Task: estimate the rev-vdW-DF2//r2SCAN+rVV10 result for the reaction Ru(tmm)(CO)3 → Ru(tmm)(CO)2* + CO (Ru(tmm)(CO)3 = tricarbonyl(trimethylenemethane)ruthenium) at a full inhibitor layer of CF3COOH (bound by CF3COOH + OH* → C2O2F3* + H2O; 3.4 per nm²), less one molecule per cell, on amorphous SiO2 surface with an OH density of 4.1 nm⁻² (1.45 nm² supercell) (remark: not checked against measurements; an unconfirmed saddle; one patch of a glass that a learned potential made; the slab has a lower form).
Answer: ΔETS (vs. separated reactants) 1.41 eV, activation barrier from the adsorbed state 1.95 eV and change in transition-state energy on inhibition, inhibited minus uninhibited, most favourable site on each surface 0.33 eV